{"compound": "N on O's site with added F near the interface of amorphous SiO2 on amorphous InGaZnO4", "system": "6.5 Å into the amorphous InGaZnO4 from interface 1", "method": "HISS", "remark": "one site in one model; includes a wider rearrangement of the stack; an unsure charge correction; the same calculation in HSE06 missed its lab check", "Et − Ev (+4/+3), a-InGaZnO4 [eV]": 2.42}